First-principles data

* the aqueous cleavage of the Si-O bond of SiF3-OTi(OH)3 (a cluster model of a silicate of Ti) by H3PO4, 3 further explicit waters, etchant at 1 mol/L, associative path: ωB97M-V/SMD//B3LYP-D4 (remark: this method missed its lab check; the vibrations don't confirm a saddle; includes the metal's uptake of water; the metal may hold too few waters; forms with a further bridge, which can be much lower, were left out) ΔE_el of the Si–O bond-breaking transition state TS3 vs. separated reactants -50.3 kJ/mol
* HBr attack on an InCl₂(H₂O)-SbH₂ cluster representing InSb with In–Sb bond rupture in aqueous medium, 3 further explicit waters, etchant at 1 mol/L, its parts already together, a path on which the metal first binds the new group: ωB97M-V/SMD//B3LYP-D4 (remark: this method missed its lab check; includes the metal's uptake of water; the metal may hold too few waters) ΔE_el of the In–Sb bond-breaking transition state TS3 vs. separated reactants -35.7 kJ/mol
* Ge(SiH₃)₂(OH)-SiH₃ + H₂O₂ reaction in water (Ge–Si bond oxidation, cluster model of SiGe), 3 further explicit waters, etchant at 1 mol/L, multistep oxidation: ωB97M-V/SMD//B3LYP-D4 (remark: this method missed its lab check; no saddle was found, so a constrained structure stands in for it) ΔE_el of the Ge–Si bond-breaking transition state TS3 vs. separated reactants -5.6 kJ/mol